formula; space group; system; method; remark; energy relative to the Cmmm order [meV/atom]
rhombohedral NbMo; R-3m; -; WC; doubtful: it includes the strain energy of another functional's geometry; -10.09
SnGeO4; Immm; -; r2SCAN meta-GGA; -; -0.133
orthorhombic TeSe3; Fmmm; -; MACE-MPA-0 (machine-learned potential); -; 12.95
SnSi3O8; Cmmm; Cmm2 order; rigid-ion Morse (force field); -; 0.000